Calculated properties

Q: What does GGA-PBEsol give for Ga2Al4P5As in P3m1 (-1.5% biaxial strain in the (0001) plane)?
A: The 50th-percentile optical transition energy is 4.528 eV, the strain energy per atom is 5.662 meV/atom and the average in-plane stress (tensile positive) is -2.905 GPa.

Task: estimate the HSE06+BSE result for trigonal elemental selenium in P3_121 (+1.5% shear strain between [11-20] and [0001]).
Answer: 50th-percentile optical transition energy 3.651 eV

Task: estimate the GGA-PBEsol result for the lanthanum copper antimonide La3Cu3Sb4 in I-43d (-0.75% biaxial strain in the (110) plane).
Answer: 50th-percentile optical transition energy 2.093 eV, strain energy per atom 1.454 meV/atom and average in-plane stress (tensile positive) -1.317 GPa

Task: estimate the TASK result for the magnesium zinc mercury arsenide Mg4ZnHgAs4 in P3m1 (-1.5% uniaxial strain along [0001]).
Answer: 50th-percentile optical transition energy 4.594 eV

Q: What does GGA-PBEsol give for the cesium magnesium bismuth chloride CsMgBiCl6 in P312 (at 3 GPa)?
A: The 50th-percentile optical transition energy is 8.120 eV.

Q: What does r²SCAN give for the lanthanum molybdenum oxide La2MoO6 in I-42m (at 6 GPa)?
A: The 50th-percentile optical transition energy is 8.383 eV.

Task: estimate the r²SCAN result for InAl5As4P2 in P3m1.
Answer: 50th-percentile optical transition energy 4.878 eV

Task: estimate the rev-vdW-DF2 result for ZrPt2S4Se2 in P3m1.
Answer: 50th-percentile optical transition energy 2.157 eV

Q: What does r²SCAN give for ordered Ga0.4Al0.6P in Cm (-0.75% uniaxial strain along [100])?
A: The 50th-percentile optical transition energy is 5.123 eV, the strain energy per atom is 0.622 meV/atom and the uniaxial stress (+ tensile, − compressive) is -1.235 GPa.

Task: estimate the r²SCAN+D3(BJ) result for Ge2O3H2 in R-3.
Answer: 50th-percentile optical transition energy 10.49 eV

Q: What does HSE give for the tin titanium oxide SnTiO3 in R-3c?
A: The 50th-percentile optical transition energy is 6.252 eV.

Task: estimate the LAK result for Al4CO4 in Cmc21 (+4.5% shear strain between [010] and [100]).
Answer: 50th-percentile optical transition energy 10.07 eV

Q: What does r²SCAN give for CZGeS in Ama2?
A: The 50th-percentile optical transition energy is 4.928 eV.

Q: What does GGA-PBEsol give for the indium tungsten nitride InWN3 in Pmc2_1 (+1% biaxial strain in the (001) plane)?
A: The 50th-percentile optical transition energy is 3.583 eV, the strain energy per atom is 1.506 meV/atom and the average in-plane stress (tensile positive) is 1.921 GPa.

Q: What does MGGAC give for Fr2TeCl6 in Fm-3m (+2.4% biaxial strain in the (110) plane)?
A: The 50th-percentile optical transition energy is 8.880 eV.

Task: estimate the B1WC result for Zn2Hg2SSe2Te in Amm2 (on the lattice of Zn2Cd2SSe2Te) (remark: doubtful: the run may have ended in a false, metastable or unconverged electronic or spin state).
Answer: 50th-percentile optical transition energy 3.844 eV

Task: estimate the GGA-PBEsol result for monoclinic strontium monoaluminate (-1.5% biaxial strain in the (010) plane, other dimensions held).
Answer: 50th-percentile optical transition energy 10.73 eV, strain energy per atom 4.204 meV/atom and average in-plane stress (tensile positive) -3.052 GPa

Q: What does HSE06+BSE give for CsICl6 in R-3 (-3% biaxial strain in the (0001) plane)?
A: The 50th-percentile optical transition energy is 7.420 eV.

Q: What does GGA-PBEsol give for the zinc lutetium aluminum selenide ZnLuAlSe4 in I-4 (at 1 GPa)?
A: The 50th-percentile optical transition energy is 4.673 eV.

Q: What does GGA-PBEsol give for NaCuSe in Cmme (-2% biaxial strain in the (001) plane)?
A: The 50th-percentile optical transition energy is 4.688 eV, the strain energy per atom is 1.204 meV/atom and the average in-plane stress (tensile positive) is -0.382 GPa.

Q: What does r²SCAN+D3(BJ) give for ZnSeO4 in I41/a?
A: The 50th-percentile optical transition energy is 9.790 eV.

Q: What does MS-PBEl give for SbGaO3 in Pnma?
A: The 50th-percentile optical transition energy is 6.010 eV.

Q: What does r²SCAN give for β-MoSi2 in P6222 (-1.5% uniaxial strain along [11-20], other dimensions held)?
A: The 50th-percentile optical transition energy is 3.408 eV, the strain energy per atom is 4.399 meV/atom and the uniaxial stress (+ tensile, − compressive) is -7.016 GPa.

Task: estimate the MS-PBEl result for SnPt2S4Se2 in P3m1.
Answer: 50th-percentile optical transition energy 3.165 eV

Task: estimate the HSE06+BSE result for Pb2Li2STeF2 in P4mm (on the lattice of Ba2Li2STeF2).
Answer: 50th-percentile optical transition energy 3.819 eV

Q: What does GGA-PBEsol give for the lithium silver fluoride Li2AgF3 in P-3m1 (at 4.5 GPa)?
A: The 50th-percentile optical transition energy is 7.965 eV.

Q: What does GGA-PBEsol give for 2H-YCuO2 in P6_3/mmc (-4.5% biaxial strain in the (0001) plane, other dimensions held)?
A: The 50th-percentile optical transition energy is 6.311 eV, the strain energy per atom is 55.47 meV/atom and the average in-plane stress (tensile positive) is -14.07 GPa.

Task: estimate the r²SCAN result for MgGa2Te4 in P-42m.
Answer: 50th-percentile optical transition energy 4.530 eV

Q: What does GGA-PBEsol give for tetragonal SrSnO3 in I4/mcm?
A: The 50th-percentile optical transition energy is 8.492 eV.

Q: What does HSE give for the silver aluminum gallium sulfide Ag3AlGa2S6 in P31m (P31m order with 67% unlike pairs)?
A: The 50th-percentile optical transition energy is 6.306 eV.

Task: estimate the LAK result for carbon dioxide in P4_2/mnm (at 4 GPa).
Answer: 50th-percentile optical transition energy 10.33 eV

Q: What does mBEEF give for diantimony trisulfide in Fddd?
A: The 50th-percentile optical transition energy is 2.509 eV.